Task: estimate the HSE06 hybrid DFT result for Ba2Zn3Sn in Pmm2, #25.
Answer: calculated bandgap energy 0.00 eV

Q: What does DFT (PBEsol) give for Cu2ZrP2 in P-3m1, #164 (uniaxially strained by +4.5% along [0001])?
A: The volume is 15.3 Å^3/atom.

Task: estimate the DFT-LDA result for alpha-magnesium sesquicarbide (remark: without LO-TO splitting).
Answer: highest Γ-point phonon frequency 1779 cm^-1

Q: What does HSE06 hybrid DFT give for BaZn2SiGe in Imm2, #44 (remark: doubtful: it includes the strain energy of another functional's geometry)?
A: The ΔEf is -0.26 eV/atom.

Task: estimate the DFT (PBEsol) result for Y2ScInN4 in P4/mmm (-1.5% biaxial strain in the (001) plane).
Answer: ΔE vs. the undeformed cell 7.610 meV per atom and average in-plane stress (tensile positive) -6.189 GPa

Q: What does DFT-LDA give for ordered In0.25Al0.75N in Pm, #6?
A: The calculated lowest direct bandgap is 2.281 eV.

Q: What does HSE06 hybrid DFT give for Ba4Zr3PbO12 in Im-3m, #229 (uniaxially strained by +0.8% along [111])?
A: The calculated bandgap energy is 3.94 eV.

Q: What does AM05 give for Co2MnNiB2 in Fmm2, #42 (remark: doubtful: it includes the strain energy of another functional's geometry)?
A: The ΔEf is -0.35 eV/atom.

Task: estimate the evGW@r2SCAN result for ordered GaInTe0.5S1.5Se in P1, #1.
Answer: calculated bandgap energy 2.64 eV

Q: What does r2SCAN+rVV10 give for Pd4Sn in Cmmm, #65?
A: The volume is 17.1 Å^3/atom.

Q: What does rev-vdW-DF2 give for BiSbTe5 in Cm, #8?
A: The energy relative to the composition-weighted average of Sb2Te5 and Bi2Te5 in their C2/m forms is 1.292 meV per atom.

Q: What does HSE06 hybrid DFT give for lithium niobite (LiNbO2) in P63/mmc, #194 ((10-10) plane strained biaxially by +2%)?
A: The calculated bandgap energy is 2.23 eV.

Q: What does r2SCAN meta-GGA give for ordered Rb0.5K0.5NaSe0.5S0.5 in Imm2, #44?
A: The lattice parameter a is 6.683 angstrom, the b lattice parameter is 6.702 angstrom, the c is 15.25 angstrom, the crystal density is 2.738 g/cm³ and the nearest-neighbor distance averaged over all atoms is 3.004 angstrom.

Task: estimate the r2SCAN meta-GGA result for copper germanide (Cu3Ge) in Pm-3m, #221.
Answer: lattice parameter a 3.673 angstrom, crystal density 8.819 g/cm³ and nearest-neighbor distance averaged over all atoms 2.598 angstrom

Task: estimate the HSE06 hybrid DFT result for TiV2SiC4 in P3m1, #156 (remark: without LO-TO splitting).
Answer: highest Γ-point phonon frequency 811 cm^-1

Task: estimate the DFT-LDA result for MgHgBeS3 in Imm2, #44.
Answer: volume 19.8 Å^3/atom

Q: What does PBEsol+DMFT give for FeB2 in Pnma?
A: The calculated bandgap energy is 0.39 eV.

Task: estimate the DFT (PBEsol) result for Sr2YBiO6 in C2/m.
Answer: calculated lowest direct bandgap 2.143 eV

Task: estimate the r2SCAN meta-GGA result for ordered AgZn0.5Cd0.5 in I-4m2, #119 (in the Ag2ZnIn lattice).
Answer: phonon resistivity ρph perpendicular to c at T = 300 K 6.816 μΩ·cm, phonon-limited electrical resistivity ρc at 300 K 8.150 μΩ·cm, electron-phonon interaction constant lambda 0.519 and electronic mean free path at T = 300 K 12.93 nm

Task: estimate the PET-OMat-S (machine-learned potential) result for Hf2RuN in Immm, #71.
Answer: bulk modulus B0 155 GPa

Task: estimate the PET-MAD-S 1.6 (machine-learned potential) result for ordered In0.5Al1.5O3 in R-3, #148.
Answer: lowest optical phonon frequency at Γ (imaginary shown as negative) 130.1 cm^-1, direction-averaged lattice contribution to the thermal conductivity at 300 K 10.92 W/mK, κL perpendicular to c at 300 K 12.03 W/mK, c-axis phonon thermal conductivity κph at T = 300 K 8.708 W/mK and average κL at 300 K (isotopically pure) 10.93 W/mK

Task: estimate the DFT-LDA result for NaInRuH6 in P312, #149.
Answer: ΔEf -0.21 eV/atom

Q: What does r2SCAN meta-GGA give for AgSbF4 in P4/mmm (remark: without LO-TO splitting)?
A: The highest Γ-point phonon frequency is 373 cm^-1.

Task: estimate the r2SCAN+D3(BJ)-ATM result for Sc2N in P63mc, #186 ((11-20) plane strained biaxially by +1.2%).
Answer: volume 16.2 Å^3/atom

Q: What does r2SCAN meta-GGA give for ordered Sc0.25Ga0.25Al0.5N in Cmmm, #65 (uniaxially strained by -0.75% along [100])?
A: The calculated bandgap energy is 2.63 eV.

Task: estimate the SG4 result for BeZnS2 in Cm, #8.
Answer: ⟨ε∞⟩ 5.741 and orientationally averaged refractive index in the long-wavelength limit 2.396

Task: estimate the WC result for Sr2RuHgO6 in C2/m, #12.
Answer: D(E) averaged from about 0.2 eV below to about 0.2 eV above EF 0.477 states/eV per atom, spin polarization around the Fermi energy 94.72 % and maximum site-projected spin moment 1.202 μB

Q: What does DFT (PBEsol) give for magnesium metaborate (MgB2O4) in Cccm, #66?
A: The bulk modulus B0 is 134 GPa.

Q: What does PET-MAD-S 1.6+D3(BJ) (machine-learned potential) give for K2PbZnF6 in Fm-3m (remark: without LO-TO splitting)?
A: The highest Γ-point phonon frequency is 507 cm^-1.

Q: What does evGW0@r2SCAN give for rubidium hexafluorotantalate (RbTaF6) in Fm-3m, #225 (ε = +3% along [111], all other strain components zero)?
A: The calculated lowest direct bandgap is 11.94 eV.

Task: estimate the DFT (PBEsol) result for NaHf2N3 in P-3m1 (+1% biaxial strain in the (0001) plane).
Answer: ΔE vs. the undeformed cell 3.425 meV per atom and average in-plane stress (tensile positive) 4.641 GPa

Task: estimate the PET-OMAD-S (machine-learned potential) result for ZrAu in P4/nmm.
Answer: ΔEf -0.57 eV/atom